Simulation summary

Within hybrid DFT (HSE06), Sr2Pt3AgAl4 (P-4m2, no. 115) is found to have a density of states within about 0.4 eV of the Fermi level of 0.441 states/eV per atom.

Within hybrid DFT (HSE06), Zr3Ga5 (Cmcm, no. 63) (remark: doubtful: it includes the strain energy of another functional's geometry) is found to have a formation energy of -0.69 eV/atom.

LaScNi2Ga2(10-10) (P-3m1, no. 164) (film thickness 7.4 Å) was studied in DFT (PBEsol) (remark: doubtful: the cells may differ in a second way, such as a distortion that only some of them made, so their differences needn't come from the stated change), where its work function equals 2.82 eV.

Within SG4, orthorhombic CsMnO4(001) (film thickness 7.9 Å) is found to have an electron affinity of 4.65 eV.

Lu3ScCS3 (Amm2) was studied in TM, where its theoretical band gap equals 0.00 eV.

A neutral Ga-site vacancy in Hf5Ga2C3 (C2/m, no. 12) (pure-element reservoirs, 30-atom supercell) was studied in MACE-MPA-0 (machine-learned potential), where its formation energy equals 2.14 eV.

Within GW (G0W0@PBEsol), ScAlAs2S8 (P-4, no. 81) is found to have a theoretical band gap of 2.92 eV.

Ta2Sn(001) (I4/mmm, no. 139) (film thickness 9.0 Å) was studied in hybrid DFT (HSE06), where its density of states within about 0.2 eV of the Fermi level equals 0.653 states/eV per atom.

An In atom occupying a Sn lattice site (site 3 of 3) in BaSn3S4 (Pm, no. 6) (1/12 substitution) was studied in WC (remark: doubtful: it includes the strain energy of another functional's geometry), where its substitution energy equals 0.55 eV.

Ga substituting for Al in ZnAl2Te4 (P-42m) (1 in 8) was studied in hybrid DFT (HSE06), where its theoretical widest gap near the Fermi level equals 2.022 eV and its theoretical gap between filled and empty levels equals 2.022 eV.

A neutral Si-site vacancy in V4C2Si (Cmcm, no. 63) (pure-element reservoirs, 42-atom supercell) was studied in DFT (PBEsol), where its formation energy equals 2.15 eV.

Within r2SCAN+D4, α-NaHg(001) (film thickness 5.1 Å) (remark: doubtful) is found to have a work function of 2.66 eV.